Simulation summary

| formula | space group | method | result |
|---|---|---|---|
| monoclinic Tl$_{5}$BiS$_{4}$ | C2/m | r2SCAN+rVV10 | electron density of states mass 0.91 m_e; effective density of conduction states at 300 K 2.2e+19 per cm³; distance to the next conduction band 0.93 eV; hole mass 0.48 m_e; hole density of states mass 0.98 m_e; effective density of valence states at 300 K 2.4e+19 per cm³ |
| monoclinic CsLiPu$_{2}$F$_{8}$ | P2/m | DFT (r2SCAN) | electron density of states mass 18 m_e; effective density of conduction states at 300 K 1.9e+21 per cm³; distance to the next conduction band of its spin 0.00 eV; distance to the conduction bottom of the other spin 1.56 eV; hole mass 24 m_e; hole density of states mass 13 m_e |
| GaAlAsP | R3m | DFT (r2SCAN) | electron density of states mass 0.70 m_e; effective density of conduction states at 300 K 1.5e+19 per cm³; distance to the next conduction band 0.14 eV; hole mass 0.46 m_e; hole density of states mass 1.3 m_e; effective density of valence states at 300 K 3.7e+19 per cm³ |
| BiRhSe | P213 | DFT (r2SCAN) | electron density of states mass 2.2 m_e; effective density of conduction states at 300 K 8.1e+19 per cm³; distance to the next conduction band 0.00 eV; hole mass 0.38 m_e; hole density of states mass 2.0 m_e; effective density of valence states at 300 K 6.9e+19 per cm³ |
| Mg4SnSi | R-3m | DFT (r2SCAN) | electron density of states mass 0.81 m_e; effective density of conduction states at 300 K 1.8e+19 per cm³; distance to the next conduction band 0.08 eV; hole mass 0.31 m_e; hole density of states mass 0.85 m_e; effective density of valence states at 300 K 2e+19 per cm³ |
| Rb2TcClF5 | I4mm | DFT (r2SCAN) | electron density of states mass 40 m_e; effective density of conduction states at 300 K 6.2e+21 per cm³; distance to the next conduction band of its spin 0.00 eV; hole mass 42 m_e; hole density of states mass 18 m_e; effective density of valence states at 300 K 1.9e+21 per cm³ |
| monoclinic Ga$_{3}$AsS$_{3}$ | Cm | DFT (r2SCAN) | electron density of states mass 0.20 m_e; effective density of conduction states at 300 K 2.3e+18 per cm³; distance to the next conduction band 0.55 eV; hole mass 0.69 m_e; hole density of states mass 1.7 m_e; effective density of valence states at 300 K 5.5e+19 per cm³ |
| triclinic Ag$_{2}$PdSnF$_{8}$ | P$\bar{1}$ | DFT (r2SCAN) | electron density of states mass 7.7 m_e; effective density of conduction states at 300 K 5.4e+20 per cm³; distance to the next conduction band 0.52 eV; hole mass 4.6 m_e; hole density of states mass 12 m_e; effective density of valence states at 300 K 1e+21 per cm³ |
| LiErSe2 | R-3m | DFT (r2SCAN) | electron density of states mass 1.2 m_e; effective density of conduction states at 300 K 3.1e+19 per cm³; distance to the next conduction band 2.53 eV; hole mass 0.78 m_e; hole density of states mass 2.2 m_e; effective density of valence states at 300 K 8.4e+19 per cm³ |
| rhombohedral TlBe$_{2}$MoF$_{8}$ | R$\bar{3}$ | r2SCAN+U | electron density of states mass 0.50 m_e; effective density of conduction states at 300 K 8.9e+18 per cm³; distance to the next conduction band of its spin 0.42 eV; distance to the conduction bottom of the other spin 0.11 eV; hole mass 29 m_e; hole density of states mass 9.0 m_e |
| monoclinic Cs$_{3}$Rb$_{2}$NaCl$_{6}$ | C2/m | r2SCAN+rVV10 | electron density of states mass 0.43 m_e; effective density of conduction states at 300 K 7.2e+18 per cm³; distance to the next conduction band 1.30 eV; hole mass 6.6 m_e; hole density of states mass 10 m_e; effective density of valence states at 300 K 8e+20 per cm³ |
| RbMg2Cd2Sb3 | Pmmm | r2SCAN+rVV10 | electron density of states mass 0.16 m_e; effective density of conduction states at 300 K 1.6e+18 per cm³; distance to the next conduction band 0.72 eV; hole mass 0.52 m_e; hole density of states mass 1.1 m_e; effective density of valence states at 300 K 2.8e+19 per cm³ |
| monoclinic SrAgF$_{4}$ | C2/m | DFT (r2SCAN) | electron density of states mass 22 m_e; effective density of conduction states at 300 K 2.6e+21 per cm³; distance to the next conduction band of its spin 3.36 eV; hole mass 17 m_e; hole density of states mass 14 m_e; effective density of valence states at 300 K 1.3e+21 per cm³ |
| RbLiPaSe3 | Cmcm | r2SCAN+rVV10 | electron density of states mass 10 m_e; effective density of conduction states at 300 K 8.3e+20 per cm³; distance to the next conduction band of its spin 0.00 eV; hole density of states mass 28 m_e; effective density of valence states at 300 K 3.6e+21 per cm³; distance to the next valence band of its spin 0.00 eV |
| RaSr(O2)2 | C2/m | DFT (r2SCAN) | electron density of states mass 2.5 m_e; effective density of conduction states at 300 K 1e+20 per cm³; distance to the next conduction band 0.74 eV; hole mass 2.3 m_e; hole density of states mass 5.3 m_e; effective density of valence states at 300 K 3.1e+20 per cm³ |
| rhombohedral BiMg$_{2}$SbO$_{6}$ | R3 | DFT (r2SCAN) | electron density of states mass 0.85 m_e; effective density of conduction states at 300 K 2e+19 per cm³; distance to the next conduction band 2.20 eV; hole mass 3.0 m_e; hole density of states mass 9.0 m_e; effective density of valence states at 300 K 6.8e+20 per cm³ |
| trigonal Li$_{2}$ThAs$_{2}$ | P$\bar{3}$m1 | DFT (r2SCAN) | electron density of states mass 2.1 m_e; effective density of conduction states at 300 K 7.8e+19 per cm³; distance to the next conduction band 0.93 eV; hole mass 0.72 m_e; hole density of states mass 1.8 m_e; effective density of valence states at 300 K 6.2e+19 per cm³ |
| tetragonal Ti$_{4}$O$_{5}$ | I4/m | r2SCAN+U | electron density of states mass 1.3 m_e; effective density of conduction states at 300 K 3.5e+19 per cm³; distance to the next conduction band of its spin 0.46 eV; hole mass 1.9 m_e; hole density of states mass 8.1 m_e; effective density of valence states at 300 K 5.8e+20 per cm³ |
| triclinic AgMnHF$_{6}$ | P1 | r2SCAN+U | electron density of states mass 1.5 m_e; effective density of conduction states at 300 K 4.7e+19 per cm³; distance to the next conduction band of its spin 2.13 eV; distance to the conduction bottom of the other spin 3.80 eV; hole mass 1.5 m_e; hole density of states mass 2.1 m_e |
| tetragonal RbNi(CN)₂Cl | I4/mmm | DFT (r2SCAN) | electron density of states mass 7.2 m_e; effective density of conduction states at 300 K 4.8e+20 per cm³; distance to the next conduction band of its spin 0.40 eV; hole mass 1.9 m_e; hole density of states mass 3.7 m_e; effective density of valence states at 300 K 1.8e+20 per cm³ |
| monoclinic Na$_{3}$Li$_{2}$TcO$_{6}$ | C2/m | DFT (r2SCAN) | electron density of states mass 3.8 m_e; effective density of conduction states at 300 K 1.9e+20 per cm³; distance to the next conduction band 0.17 eV; hole mass 4.4 m_e; hole density of states mass 11 m_e; effective density of valence states at 300 K 9.4e+20 per cm³ |
| orthorhombic LaYTe$_{3}$ | Pnma | r2SCAN+rVV10 | electron density of states mass 0.38 m_e; effective density of conduction states at 300 K 5.9e+18 per cm³; distance to the next conduction band 0.43 eV; hole mass 0.68 m_e; hole density of states mass 1.3 m_e; effective density of valence states at 300 K 3.6e+19 per cm³ |
| tetragonal Rb$_{2}$MnGeTe$_{4}$ | I$\bar{4}$2m | r2SCAN+rVV10 | electron density of states mass 0.43 m_e; effective density of conduction states at 300 K 7.1e+18 per cm³; distance to the next conduction band of its spin 0.70 eV; hole mass 1.6 m_e; hole density of states mass 2.6 m_e; effective density of valence states at 300 K 1e+20 per cm³ |
| CsIrTe2 | R3m | r2SCAN+rVV10 | electron density of states mass 1.2 m_e; effective density of conduction states at 300 K 3.4e+19 per cm³; distance to the next conduction band 0.68 eV; hole mass 1.2 m_e; hole density of states mass 5.5 m_e; effective density of valence states at 300 K 3.3e+20 per cm³ |
| orthorhombic Cs$_{2}$RbOF | Cmcm | r2SCAN+rVV10 | electron density of states mass 0.43 m_e; effective density of conduction states at 300 K 7.1e+18 per cm³; distance to the next conduction band 1.31 eV; hole mass 5.5 m_e; hole density of states mass 8.1 m_e; effective density of valence states at 300 K 5.8e+20 per cm³ |
| Zn2Fe(PO4)2 | P-1 | r2SCAN+U | electron density of states mass 0.27 m_e; effective density of conduction states at 300 K 3.6e+18 per cm³; distance to the next conduction band of its spin 2.11 eV; distance to the conduction bottom of the other spin 0.16 eV; hole mass 33 m_e; hole density of states mass 15 m_e |
| Cs2SrYbSb2 | P-4m2 | r2SCAN+rVV10 | electron density of states mass 0.35 m_e; effective density of conduction states at 300 K 5.1e+18 per cm³; distance to the next conduction band 0.27 eV; distance to the next valence band 0.00 eV |
| Ca5Ge3O11 | P-1 | DFT (r2SCAN) | electron density of states mass 0.48 m_e; effective density of conduction states at 300 K 8.3e+18 per cm³; distance to the next conduction band 1.19 eV; hole mass 5.2 m_e; hole density of states mass 7.7 m_e; effective density of valence states at 300 K 5.4e+20 per cm³ |
| orthorhombic NaMn$_{2}$MoF$_{8}$ | Cmmm | r2SCAN+U | electron density of states mass 0.36 m_e; effective density of conduction states at 300 K 5.3e+18 per cm³; distance to the next conduction band of its spin 0.77 eV; distance to the conduction bottom of the other spin 0.33 eV; hole mass 4.1 m_e; hole density of states mass 8.7 m_e |
| Li3MnRuO6 | C2 | r2SCAN+U | electron density of states mass 9.7 m_e; effective density of conduction states at 300 K 7.6e+20 per cm³; distance to the next conduction band of its spin 0.02 eV; distance to the conduction bottom of the other spin 1.64 eV; hole mass 4.4 m_e; hole density of states mass 4.2 m_e |
| monoclinic CuMn$_{4}$O$_{8}$ | C2/m | r2SCAN+U | electron density of states mass 3.6 m_e; effective density of conduction states at 300 K 1.7e+20 per cm³; distance to the next conduction band of its spin 0.42 eV; distance to the conduction bottom of the other spin 1.10 eV; hole mass 2.4 m_e; hole density of states mass 1.8 m_e |
| triclinic Cs$_{2}$U$_{3}$O$_{8}$(TeO$_{3}$)$_{2}$ | P$\bar{1}$ | DFT (r2SCAN) | electron density of states mass 23 m_e; effective density of conduction states at 300 K 2.7e+21 per cm³; distance to the next conduction band 0.00 eV; hole mass 7.0 m_e; hole density of states mass 5.1 m_e; effective density of valence states at 300 K 2.9e+20 per cm³ |